Simulation summary

reactant complex of the gas-phase protolysis MoO2I2 + (CH3)3CNH2 → MoO2((CH3)3CNH)I + HI, singlet state
functional: ωB97X-D3(BJ)
d(Mo–I) for the bond broken by the reaction: 2.71 Å
Mayer bond index of the Mo-I bond that the reaction cleaves: 0.97
d(H–N) for the bond broken by the reaction: 1.02 Å
Mayer bond index of the H-N bond that the reaction cleaves: 0.95
d(Mo–N) for the bond formed by the reaction: 2.28 Å
Mo-N Mayer bond order (bond formed by the reaction): 0.45